Calculated properties

| crystal | system | method | result |
|---|---|---|---|
| PEt3 adsorbed on α-cristobalite SiO2(101) with 4.9 single silanols per nm² | coverage 0.61 per nm², intact | r2SCAN+rVV10 | nearest nonbonded approach of adsorbate P to surface H 2.15 Å; maximum change in P–C bond length upon adsorption -0.017 Å |
| PH₃ adsorbate on β-phase Si₃N₄(0001) with 6.0 F and 6.0 NH per nm² | coverage 0.67 per nm², intact | r2SCAN+rVV10 | nearest nonbonded approach of adsorbate P to surface H 2.83 Å; maximum change in P–H bond length upon adsorption -0.002 Å |